DFT results

rVV10 predicts that Pb_Ta (site 2 of 2) in 6R-TaSe2 (1 out of 8) has a substitutional energy of 3.33 eV.
MS-PBEl gives the (10-10) TaMoAs2 surface (P-3m1) (d_slab = 5.7 Å) an electron work function of 4.52 eV.
AM05 gives ordered Ta0.5Nb0.5Pd6Zn (I4/mmm) (remark: doubtful: it includes the strain energy of another functional's geometry) an enthalpy of formation of -0.47 eV atom⁻¹.
r2SCAN gives Sc2Cu2In (P4/mbm) (remark: doubtful: the k-mesh, or the interpolation on it, may be too coarse) a mean density of states in a window of roughly ±0.4 eV centred on EF of 0.649 states/eV per atom.
PBEsol predicts that Ge_Si in Cr5BSi3 (P63/mcm) (1 out of 12) has a mean density of states in a window of roughly ±0.4 eV centred on EF of 0.980 states/eV per atom, a degree of spin polarisation around EF of -1.97 %, a total spin moment per cell of 8.191 μB and a largest atomic spin magnetic moment of 0.516 μB.
PET-MAD-S 1.6 (machine-learned potential) gives CuHg2AlS4 (I-4) a C44 of 32.19 GPa, a Poisson's ratio (Hill) of 0.356, a longitudinal acoustic velocity (polycrystalline average) of 4.036 km s⁻¹, a vt (polycrystal) of 1.910 km s⁻¹ and a Debye temperature from elastic constants of 228.8 K.
BLYP gives Mo_Ti^0 in TiMo2TaSi4 (Pmm2) (vs. pure elements, 32 atoms/cell) (remark: doubtful: it includes the strain energy of another functional's geometry) an E_f of 0.93 eV.
r2SCAN+rVV10 gives the (11-20) Co3Zn surface (P-6m2) (d_slab = 6.3 Å) a computed VBM–CBM gap of 0.00 eV.
MS-B86bl gives the (110) In8Sn surface (I4/mmm) (d_slab = 20.4 Å) (remark: doubtful) a mean density of states in a window of roughly ±0.2 eV centred on EF of 0.449 states/eV per atom.
HSE12s gives the (11-20) surface of SrCa2Zn2Si2 (R-3m) (8.3 Å film) (remark: doubtful: it includes the strain energy of another functional's geometry) a γ_surf of 0.91 J m⁻².
PBEsol gives Ti_Ta (site 3 of 3) in Ta5NbN3 (R3) (1 out of 20) a substitutional energy of -1.06 eV.
r2SCAN predicts that a neutral Sr vacancy in SrTeO4 (I41/a) (24-atom cell, from the pure elements) has an E_f of 12.08 eV.
PBEsol gives the (001) ThPt2 surface (I4/mmm) (d_slab = 7.2 Å) a mean density of states in a window of roughly ±0.2 eV centred on EF of 0.343 states/eV per atom.
HSE06 gives a film, in (10-10) orientation, of K2AlF6 (~10 Å thick, indexed on the ordered crystal's axes, outermost K replaced by Cs) an electron work function of 7.67 eV.
BEEF-vdW predicts that the (10-10) surface of VMoSi (P-62m) (23.0 Å film) has an electron work function of 4.74 eV.
PBEsol predicts that NbMoRuC (P-6m2) (remark: without LO-TO splitting) has a highest Γ-point phonon frequency of 670 cm-1.
PET-OMat-S (machine-learned potential) predicts that a neutral S vacancy (site 4 of 5) in Ti2Mo2S5Te3 (P3m1) (36-atom cell, from the pure elements) (remark: doubtful: it includes the strain energy of another functional's geometry) has an E_f of 3.16 eV.
PBEsol gives Pd5PtSn8 (P2/m) a mean interatomic distance between platinum and its 8 nearest neighbouring atoms of 2.757 Å and a mean interatomic distance between palladium and its 8 nearest neighbouring atoms of 2.759 Å.
BLYP predicts that a neutral Ir vacancy (site 1 of 2) in RuIr2Co (I-4m2) (32-atom cell) has a mean density of states in a window of roughly ±0.4 eV centred on EF of 1.375 states/eV per atom, a total spin moment per cell of 0.004 μB and a largest atomic spin magnetic moment of 0.007 μB.
PBEsol gives Ga_Ge (4-fold site) in La2Ni4AgGe3 (C222) (1 out of 9) a mean density of states in a window of roughly ±0.4 eV centred on EF of 0.738 states/eV per atom.
HSE06 gives K2MoOF5 (I4mm) a largest atomic spin magnetic moment of 0.905 μB.
r2SCAN+SOC predicts that Cu_Zn (site 2 of 2) in HgZn2Te3 (Cc) (1 out of 12) (remark: doubtful: it includes the strain energy of another functional's geometry) has a substitutional energy of 1.15 eV.
PBEsol+DMFT predicts that Mg2NiAl3 (P63/mmc) has a maximum dynamically screened moment of a d shell in the paramagnetic state of 0.020 μB and a largest instantaneous d-shell magnetic moment of 0.941 μB.
HSE06 predicts that Va_Lu^0 in Rb2LiLuCl6 (Fm-3m) (40 atoms per supercell) has a computed largest Eg near the Fermi energy of 3.252 eV, a computed electronic gap between occupied and empty levels of 0.238 eV, a total spin moment per cell of 1 μB and a largest atomic spin magnetic moment of 0.261 μB.
vdW-DF predicts that Y5RhAu4 (P4/mmm) (remark: doubtful: it includes the strain energy of another functional's geometry) has an enthalpy of formation of -0.90 eV atom⁻¹.
TM gives Ti6Pt7Al16 (Fm-3m) an enthalpy of formation of -0.77 eV atom⁻¹.
PBEsol+SOC predicts that CoAgAl2 (P-3m1) has a mean density of states in a window of roughly ±0.2 eV centred on EF of 0.488 states/eV per atom, a largest atomic spin magnetic moment of 0.727 μB and a largest orbital moment magnitude on any atom of 0.024 μB.
HSE06 gives the (10-10) surface of BaTlSb (P63mc) (12.6 Å film) an ionization energy of 3.36 eV.
PBEsol predicts that Mn_Ti (site 1 of 2) in Ti4ZnInO2 (P-6m2) (1 out of 16) has a substitutional energy of 2.05 eV.
SevenNet-0 (machine-learned potential) gives Co6HfZr2Si6 (Fmmm) an atomic volume of 13.5 A^3/atom.
optB86b-vdW gives P substituting for S (site 5 of 6) in Mo2SnS6 (P3m1) (1 in 24) a computed electronic gap between occupied and empty levels of 0.000 eV.
rev-vdW-DF2 predicts that Pd_Nb (site 2 of 2) in NbSe2 (P63/mmc) (1 out of 16) (remark: doubtful: it includes the strain energy of another functional's geometry) has a substitutional energy of 2.02 eV.